DFT results

HSE06 ΔSCF on r2SCAN+rVV10 geometries gives a C atom (in C4H13HfN2O; bonded to 3 H and N; one of 4 alike) of the adsorbed product of the step O-Hf(NMe2)3* + H2O → O-Hf(NMe2)2(OH)* + HNMe2 (earlier: Hf(NMe2)4 binds at O-H and loses NMe2 as HNMe2) on hydroxylated monoclinic HfO2(-111), with 2.3 terminal OH and 2.3 bridging OH per nm² (coverage 0.76 per nm²) (remark: its lab check passed, but had no case like this; the product may have lower forms) a core-level C 1s binding energy (from the vacuum level of the adsorbate-free surface, calibrated to one measured line) of 290.33 eV.
r2SCAN ΔSCF on r2SCAN+rVV10 geometries predicts that a C atom (in C5H13O2Si; bonded to 3 H and O; one of 2 alike) of the adsorbed product of the step O-H* + Si(nPr)(OMe)3 → O-Si(nPr)(OMe)2* + MeOH on amorphous SiO2 with a surface OH density of 4.1 nm⁻² (coverage 0.69 per nm²) (remark: its lab check passed, but had no case like this; one small patch, and a learned potential made the glass; the surface is metastable, as it has a lower form; the product may have lower forms) has a core-level C 1s binding energy (from the vacuum level of the adsorbate-free surface, calibrated to one measured line) of 292.52 eV.
r2SCAN ΔSCF on r2SCAN+rVV10 geometries predicts that a C atom (bonded to 3 H and Si; one of 3 alike) of intact adsorbed trimethyl(pyrrolidino)silane on O-precovered Ru(0001) (0.25 ML, hcp sites, 2×2) (coverage 0.99 per nm²) (remark: its lab check passed, but had no case like this; the hole is probably overscreened in this small cell; a charge-transfer final state, so the main line may lie higher) has a core-level C 1s binding energy (from the Fermi level, calibrated to one measured line) of 284.71 eV.
PBEsol ΔSCF on r2SCAN+rVV10 geometries gives a C atom (in C5H9O2; bonded to H, O and 2 C) of reacted acetylacetone (enol) (turned into C5H9O2 (with H from the slab, on Si)) on H/Si(100)-(2×1) (1 ML, one H per dimer atom) (coverage 0.85 per nm²) (remark: other products may be lower) a core-level C 1s binding energy (from the vacuum level of the adsorbate-free surface, calibrated to one measured line) of 290.93 eV.
r2SCAN ΔSCF on r2SCAN+rVV10 geometries gives a C atom (bonded to 3 H and C; one of 8 alike) of intact adsorbed Ti(OiPr)4 on NH2/NH-terminated β-Si3N4(0001) with 6.0 NH2 nm⁻² and 6.0 NH nm⁻² (coverage 0.67 per nm²) (remark: its lab check passed, but had no case like this) a core-level C 1s binding energy (from the vacuum level of the adsorbate-free surface, calibrated to one measured line) of 289.02 eV.
r2SCAN ΔSCF on r2SCAN+rVV10 geometries predicts that a C atom (bonded to O and Ir of the surface) of reacted CF (split into CO (with O from the slab, on Ir) and F (on Ir)) on Ir(111)-(2×2) with 0.25 ML of O in fcc sites (coverage 0.98 per nm²) (remark: its lab check passed, but had no case like this; other products may be lower) has a core-level C 1s binding energy (from the Fermi level, calibrated to one measured line) of 286.01 eV.
r2SCAN ΔSCF on r2SCAN+rVV10 geometries gives a C atom (in C4H10AlO; bonded to 3 H and Al) of reacted AlMe2(OiPr) (split into C4H10AlO (on Mo) and CH3 (on Mo)) on Mo(110) (clean surface) (coverage 0.89 per nm²) (remark: its lab check passed, but had no case like this; other products may be lower; the hole is probably overscreened in this small cell; a charge-transfer final state, so the main line may lie higher) a core-level C 1s binding energy (from the Fermi level, calibrated to one measured line) of 283.76 eV.